DFT results

[rMS-RPBEl] AlB2-type titanium diboride [P6/mmm, No. 191], Cd substituting for Ti, 1/8 substitution: DOS near EF (about ±0.4 eV) = 0.175 states/eV per atom
[DFT (PBEsol)] ordered In0.25Ga0.75Sb [R3m, No. 160], neutral Sb monovacancy (site 1 of 8), simulation box of 48 atoms: average outward relaxation of the first-neighbor shell around the defect = -0.651 angstrom, maximum displacement of a host atom from its unrelaxed position = 1.308 angstrom
[v2-sregTM] RuTa [Cmmm, No. 65], (100) surface plane, 12.2 Å thick film: calculated energy band gap = 0.00 eV
[GW (G0W0@r2SCAN)] AsLiSr [Pnma, No. 62], (010) surface plane, 4.5 Å thick film: calculated energy band gap = 1.63 eV
[Stillinger-Weber (force field)] CdHg3SSe3 [Amm2]: B0 = 55 GPa
[DFT (r2SCAN)] S3Sc6Se2 [C2/m, No. 12]: formation energy per atom = -1.83 eV atom⁻¹
[r2SCAN+SOC] Nb2MoGa2 [P4/mbm], (100) surface, 6.7 Å film: DOS near EF (about ±0.2 eV) = 0.823 states/eV per atom
[vdW-DF3-opt2] ClI2Zr [Amm2, No. 38], F substituting for Cl, 12.5% F substitution: calculated maximum bandgap in the neighbourhood of the Fermi energy = 0.679 eV, calculated E_gap (HOMO-LUMO) = 0.000 eV
[PBEsol+DMFT] Cu6InO8Cl [Fm-3m]: highest long-lived on-site d-electron moment in the paramagnetic (PM) phase = 0.429 Bohr magnetons, largest equal-time local magnetic moment of any d shell = 0.895 Bohr magnetons
[DFT (PBEsol)] Mn2Fe3Al4 [P-3m1], (10-10) surface, 7.1 Å film: DOS near EF (about ±0.2 eV) = 0.844 states/eV per atom, spin polarisation near the Fermi level = -29.58 %, maximum atom-resolved spin moment = 3.533 Bohr magnetons
[DFT-LDA] Sb2SiTe4 [R-3m, No. 166], sheet, 1-layer slab: electron effective mass = 0.08 m_e
[r2SCAN+D3(BJ)] BaGa2Ge2 [P-3m1, No. 164]: DOS near EF (about ±0.4 eV) = 0.205 states/eV per atom
[r2SCAN+SOC] AuPtRhTi [I-4m2, No. 119], (100) surface plane, 9.9 Å thick film: vacuum work function = 4.60 eV
[HSE12] ClNaO2 [C2/c, No. 15], (100) surface plane, 14.5 Å thick film: electron affinity χ = 1.40 eV
[hybrid DFT (HSE06)] Rb2Te2Zn [Ibam, No. 72]: a-axis lattice constant = 7.598 angstrom, b lattice parameter = 14.65 angstrom, c lattice constant = 7.102 angstrom
[DFT (PBEsol)] Ru2Rh3CoAl6 [I4/mmm], neutral Co-on-Rh antisite (site 1 of 2), 24-atom cell, from the pure elements: E_form = 1.10 eV
[PET-OMAD-S (machine-learned potential)] As2AuIn [C2/m, No. 12], neutral Au monovacancy, pure-element reservoirs, 36-atom supercell: E_form = 1.07 eV
[DFT (r2SCAN)] Ag2As2CaLi2 [R-3m, No. 166], (10-11) surface plane, 3.7 Å thick film: surface energy per unit area = 0.97 J/m²
[hybrid DFT (HSE06)] CSScY [R3m, No. 160] (remark: doubtful: it includes the strain energy of another functional's geometry): formation energy per atom = -1.49 eV atom⁻¹
[DFT (PBEsol)] FeIn2O4 [I4_1/amd, No. 141], Cu substituting for Fe, 1/4 substitution: substitutional energy = 0.19 eV
[DFT (r2SCAN)] CrS6Sc3 [R-3, No. 148], Br substituting for S, 4.17% Br substitution: a-axis lattice constant = 6.395 angstrom, c lattice constant = 17.36 angstrom, ⟨d⟩ from the doped site to its 4 NNs = 2.768 angstrom, ΔV_atom/V_atom = 1.401 %
[BEEF-vdW] BRh4Sc2Zn2 [I4/mmm, No. 139]: DOS near EF (about ±0.4 eV) = 0.377 states/eV per atom
[HSE12s] Au5Ta [P-62m, No. 189], (10-10) surface plane, 4.3 Å thick film: vacuum work function = 5.07 eV
[DFT (r2SCAN)] SeSi3Te3Y8 [R-3m, No. 166]: a-axis lattice constant = 8.374 angstrom, c lattice constant = 20.91 angstrom